Task: estimate the r2SCAN+rVV10 result for Mg3BrCl5 (P63cm).
Answer: magnetic moment 0.00 μ_B/atom

Task: estimate the r2SCAN+rVV10 result for matlockite-type BiOCl.
Answer: formation energy per atom -1.50 eV per atom
When BiOCl (P4/nmm) is measured, the formation enthalpy is -366.9 kJ/mol (298.15 K).

Q: What does HSE06 with spin-orbit coupling give for Sr4Bi2O (I4mm)?
A: The HSE06 direct–fundamental gap difference including SOC is 0.17 eV and the HSE06 energy gap without minus with spin-orbit interaction is 0.56 eV.

Task: estimate the r2SCAN with independent particles and HSE06's gap, where absorption reaches 1 per μm result for scheelite-type SrWO4 (gap: HSE06, wavelength: 589, thickness: 500).
Answer: threshold energy hν for an absorption coefficient of 1 per micron 6.23 eV